When the transition-state structure for P diffusing into TaSi2(10-12) (Si termination) (1.0 P/nm², most stable subsurface site at depth ≤ 2.15 Å ↔ most stable site at depth 2.15–4.3 Å) is calculated with rev-vdW-DF2 (remark: rough, as the saddle is mainly a motion of other atoms; the saddle leads to a state with a displaced host atom), the frozen-host vibration frequency of the phosphorus atom for the softer of its two modes transverse to the path is 363 cm⁻¹ and the P vibrational frequency (higher of two transverse modes, frozen lattice) is 504 cm⁻¹.